{"compound": "amorphous In-Ga-O with In:Ga = 1:5", "system": "Ga atom (bonded to 4 O at 1.86 to 1.89 Å), quenched sample no. 3, free of defects", "method": "r²SCAN with semicore states", "remark": "such values missed their lab check; a learned potential made the glass", "⁷¹Ga quadrupole coupling constant (C_Q) [MHz]": 23.7}
{"compound": "amorphous Ga-Zn-O with Ga:Zn = 2:1", "system": "Ga atom (bonded to 4 O at 1.84 to 1.87 Å), quenched sample no. 7, free of defects", "method": "LAK on r²SCAN geometries", "remark": "such values missed their lab check; a learned potential made the glass", "⁷¹Ga quadrupole coupling constant (C_Q) [MHz]": -15.3}